first transition state for Al–O bond cleavage in Al(OH)F(H₂O)-OAl(OH)₂(H₂O) (Al₂O₃ cluster model) by HCl in water, 3 further explicit waters, etchant at 1 mol/L, its parts already together, a path on which the metal first binds the new group; at this point: Al-Cl forms
functional: B3LYP-D4/C-PCM
length of the Al–O bond to the leaving group: 1.831 Å
imaginary frequency magnitude: 45 1/cm
incipient Al–Cl bond length: 3.370 Å
angle between the forming bond and the leaving-group bond: 61 °

reactant complex of the gas-phase reaction Al(CH3CH(CH3)O)(CH3)2 + Si(NH2)4 → Al(NHSi(NH2)3)(CH3)2 + CH3CH(CH3)OH, singlet; second reactant: a molecular model of an amino group; surface modeled: silicon nitride
functional: ωB97X-D3(BJ)
Al–O separation for the bond that undergoes scission in the reaction: 1.75 Å
Al–O Mayer BO (bond cleaved in the reaction): 0.93
H–N separation for the bond that undergoes scission in the reaction: 1.02 Å
H–N Mayer BO (bond cleaved in the reaction): 0.91
Al-N internuclear distance for the bond formed in going from reactants to products: 3.43 Å
Mayer bond order for the aluminum–nitrogen bond established in the course of the reaction: 0.02

first transition state in the aqueous cleavage of the Al-O bond of Al(OH)2(H2O)-OSi(OH)3 (a cluster model of a silicate of Al) by acetic acid, 3 further explicit waters, etchant at 1 mol/L, a path on which the metal first binds the new group; at this point: Al-O forms
functional: B3LYP-D4/C-PCM
length of the Al–O bond to the leaving group: 1.738 Å
imaginary frequency magnitude: 54 1/cm
incipient Al–O bond length: 2.764 Å
angle between the forming bond and the leaving-group bond: 80 °

second intermediate in the aqueous cleavage of the Al-O bond of [Al(OH)3-OSi(OH)3]⁻ (a cluster model of a silicate of Al) by HF2⁻, 3 further explicit waters, etchant at 1 mol/L, a path on which the metal first binds the new group; at this point: with the bond whole and a new group other than water on the metal
functional: B3LYP-D4/C-PCM
remark: continuum solvation is poor at so high a charge
length of the Al–O bond to the leaving group: 1.795 Å

reactant complex of the gas-phase reaction Al(CH3CH(CH3)O)(CH3)2 + cyclo[CH2SiH2CH2SiH2] → Al(CH2SiH2CH2SiH2OCH(CH3)2)(CH3)2, singlet; second reactant: a molecular model of a carbosilane ring of two Si; surface modeled: a low-k organosilicate
functional: ωB97X-D3(BJ)
Al–O separation for the bond that undergoes scission in the reaction: 1.72 Å
Al–O Mayer BO (bond cleaved in the reaction): 0.99
Si–C separation for the bond that undergoes scission in the reaction: 1.87 Å
Si–C Mayer BO (bond cleaved in the reaction): 1.07
Al-C internuclear distance for the bond formed in going from reactants to products: 3.68 Å
Mayer bond order for the aluminum–carbon bond established in the course of the reaction: 0.00

the gas-phase reaction Al(CH3CH(CH3)O)(CH3)2 + HOSiH2OSiH2OH → Al(OSiH2OSiH2OH)(CH3)2 + CH3CH(CH3)OH, second reactant: a molecular model of a pair of neighbouring silanols; surface modeled: silica
functional: ωB97X-D3(BJ)
remark: the new group bends back onto the metal, which a surface may not allow
Al-O distance (new bond, first product): 1.75 Å
Mayer bond order of the new Al-O bond in the first product: 0.94
H-O distance (new bond, first product): 0.97 Å
Mayer bond order of the new H-O bond in the first product: 0.90
Hirshfeld partial charge on the Al atom of the first product: 0.52 e

product complex of the gas-phase ligand exchange Pt(acac)2 + AlH3 → PtH(acac) + AlH2(acac), singlet; acac: acetylacetonate
functional: ωB97X-D3(BJ)
Al-O internuclear distance for the bond formed in going from reactants to products: 1.82 Å
Mayer bond order for the aluminum–oxygen bond established in the course of the reaction: 0.75

the product complex of the gas-phase reaction Al(CH3CH(CH3)O)(CH3)2 + HOSiH2OSiH2OH → Al(OSiH2OSiH2OH)(CH3)2 + CH3CH(CH3)OH, singlet; path: proton relay through the neighboring OH; second reactant: a molecular model of a pair of neighbouring silanols; surface modeled: silica
functional: ωB97X-D3(BJ)
Al-O internuclear distance for the bond formed in going from reactants to products: 1.75 Å
Mayer bond order for the aluminum–oxygen bond established in the course of the reaction: 0.95
H-O distance, shorter of the reaction's new bonds: 0.97 Å
bond order from Mayer analysis of the shorter H–O bond formed on going from reactants to products: 0.91
H–O distance for the longer bond formed in the reaction: 0.99 Å
Mayer BO of the longer H-O bond created by the reaction: 0.87

the gas-phase protolysis Al(CH3)2Cl + HCOOH → Al(HCOO)(CH3)2 + HCl
functional: ωB97X-D3(BJ)
Al-O distance (new bond, first product): 1.94 Å
Mayer bond order of the new Al-O bond in the first product: 1.17
Hirshfeld partial charge on the Al atom of the first product: 0.56 e
length of the newly formed H–Cl bond in the second product: 1.28 Å
H-Cl Mayer BO (bond formed, product 2): 0.99

transition state of the gas-phase ligand exchange Ir(hfac)(CO)2 + AlH3 → IrH(CO)2 + AlH2(hfac), singlet path, step 2 of 2; hfac: hexafluoroacetylacetonate
functional: ωB97X-D3(BJ)
Al-O internuclear distance for the bond formed in going from reactants to products: 1.88 Å
Mayer bond order for the aluminum–oxygen bond established in the course of the reaction: 0.77

gaseous Al(OH2), name: aquaaluminium
functional: ωB97X-D3(BJ)
remark: a structure keeps a stray imaginary mode; the neutral has a lower form
aluminum–oxygen distance: 2.220 Å

the first intermediate in the aqueous cleavage of the Al-O bond of Al(OH)2(H2O)-OSi(OH)3 (a cluster model of a silicate of Al) by oxalic acid, 3 further explicit waters, etchant at 1 mol/L, a path on which the metal first binds the new group; at this point: with the bond whole and a new group other than water on the metal
functional: B3LYP-D4/C-PCM
length of the Al–O bond to the leaving group: 1.764 Å

transition state of the gas-phase reaction Al(CH3CH(CH3)O)(CH3)2 + Si(NH2)4 → Al(CH3)2(NH2) + Si(NH2)3(OCH(CH3)2), singlet path, step 2 of 2; second reactant: a molecular model of an amino group; surface modeled: silicon nitride
functional: ωB97X-D3(BJ)
Al–O separation for the bond that undergoes scission in the reaction: 1.94 Å
Al–O Mayer BO (bond cleaved in the reaction): 0.46
Si–N separation for the bond that undergoes scission in the reaction: 2.83 Å
Si–N Mayer BO (bond cleaved in the reaction): 0.11
Al-N internuclear distance for the bond formed in going from reactants to products: 1.85 Å
Mayer bond order for the aluminum–nitrogen bond established in the course of the reaction: 0.91

second transition state in the aqueous cleavage of the Al-O bond of Al(OH)2(H2O)-OSi(OH)3 (a cluster model of a silicate of Al) by two HF, 3 further explicit waters, etchant at 1 mol/L, its parts already together, a path on which the metal first binds the new group; at this point: Al-F forms
functional: B3LYP-D4/C-PCM
length of the Al–O bond to the leaving group: 1.757 Å
imaginary frequency magnitude: 145 1/cm
incipient Al–F bond length: 2.592 Å
angle between the forming bond and the leaving-group bond: 87 °

product complex for the gas-phase ligand-exchange reaction Ta(CH₃O)₅ + AlH₃ → TaH(CH₃O)₄ + AlH₂(CH₃O), singlet state
functional: ωB97X-D3(BJ)
Al-O internuclear distance for the bond formed in going from reactants to products: 1.83 Å
Mayer bond order for the aluminum–oxygen bond established in the course of the reaction: 0.67

product complex of the gas-phase protolysis Al(CH3CH(CH3)O)(CH3)2 + HCl → Al(CH3)2Cl + CH3CH(CH3)OH, singlet state
functional: ωB97X-D3(BJ)
Al–O separation for the bond that undergoes scission in the reaction: 1.96 Å
Al–O Mayer BO (bond cleaved in the reaction): 0.48
H–Cl separation for the bond that undergoes scission in the reaction: 3.54 Å
H–Cl Mayer BO (bond cleaved in the reaction): 0.00
Al-Cl internuclear distance for the bond formed in going from reactants to products: 2.17 Å
Mayer bond order for the aluminum–chlorine bond established in the course of the reaction: 1.01

reactant complex of the gas-phase reaction Al(CH3CH(CH3)O)(CH3)2 + Si(OH)(OSiH3)3 → Al(OSi(OSiH3)3)(CH3)2 + CH3CH(CH3)OH, singlet; second reactant: a molecular model of a lone silanol; surface modeled: silica
functional: ωB97X-D3(BJ)
Al–O separation for the bond that undergoes scission in the reaction: 1.77 Å
Al–O Mayer BO (bond cleaved in the reaction): 0.81
H–O separation for the bond that undergoes scission in the reaction: 0.98 Å
H–O Mayer BO (bond cleaved in the reaction): 0.86
Al-O internuclear distance for the bond formed in going from reactants to products: 3.47 Å
Mayer bond order for the aluminum–oxygen bond established in the course of the reaction: 0.03

the fourth transition state in the aqueous cleavage of the Al-O bond of Al(OH)2(H2O)-OSi(OH)3 (a cluster model of a silicate of Al) by H3PO4, 3 further explicit waters, etchant at 1 mol/L, a path on which the metal first binds the new group; at this point: Al-O breaks
functional: B3LYP-D4/C-PCM
length of the Al–O bond to the leaving group: 2.890 Å
imaginary frequency magnitude: 50 1/cm

intermediate of the gas-phase reaction Al(CH3CH(CH3)O)(CH3)2 + cyclo[OSiH2OSiH2OSiH2] → Al(OSiH2OSiH2OSiH2OCH(CH3)2)(CH3)2, singlet, with both the old and the new bonds; second reactant: a molecular model of a siloxane ring of three Si; surface modeled: silica
functional: ωB97X-D3(BJ)
Al–O separation for the bond that undergoes scission in the reaction: 1.81 Å
Al–O Mayer BO (bond cleaved in the reaction): 0.68
Si–O separation for the bond that undergoes scission in the reaction: 1.77 Å
Si–O Mayer BO (bond cleaved in the reaction): 0.76
Al-O internuclear distance for the bond formed in going from reactants to products: 1.90 Å
Mayer bond order for the aluminum–oxygen bond established in the course of the reaction: 0.55